Calculated properties

wet-etch step in which aqueous OH⁻ breaks the Si-O bond of the SiO2 cluster model SiF3-OSiH3, associative pathway, 4 additional explicit waters, etchant concentration 1 mol/L by ωB97M-V/SMD//B3LYP-D4 (remark: this method missed its lab check; no saddle was found, so a constrained structure stands in for it) => electronic energy ΔE of transition state 1 (hydrogen transfer and Si–O bond formation) referenced to the free reactants -26.1 kJ mol⁻¹
Si–Si bond scission by aqueous HF2⁻ in SiF3-Si(SiH3)2GeH3 (SiGe cluster model), associative pathway, 3 additional explicit waters, etchant concentration 1 mol/L by ωB97M-V/SMD//B3LYP-D4 (remark: this method missed its lab check; no saddle was found, so a constrained structure stands in for it) => electronic energy of transition state 1 (silicon–fluorine bond formation) referenced to the infinitely separated reactants -38.1 kJ mol⁻¹